[MACE-MPA-0 (machine-learned potential)] ZrNiGe2Si2 in F222: volume = 15.6 Å³ per atom
[PBE] ordered NaTa₀.₅Nb₀.₅O₃ in R3, -0.75% isotropic strain within the (0001) plane: volume = 13.2 Å³ per atom
[PBE] GaAlPSb in Pmm2: volume = 25.3 Å³ per atom
[LDA] AlRhMo₃Nb₃ in Pmm2: volume = 15.6 Å³ per atom